DFT results

Σ43 (761)[-111] symmetric tilt grain boundary in bcc W by PBEsol (remark: not checked against measurements) => work of separation into two free surfaces 5.37 J m⁻²
the Σ33 (118)[1-10] symmetric tilt grain boundary in fcc Cu by r²SCAN (remark: not checked against measurements; a lower structure may exist; may depend on the cell's size) => work of separation into two free surfaces 3.10 J m⁻²
body-centred cubic Mo(110) / F / body-centred cubic Mo(110) stack with F at 12.5 × 10¹⁴ cm⁻², sequence from the lowest layer up, close-packed atomic rows parallel to each other by PBEsol (remark: the same calculation in r2SCAN missed its lab check; an idealized interface; a lower structure may exist) => work of separation at the weakest cut 0.90 J m⁻²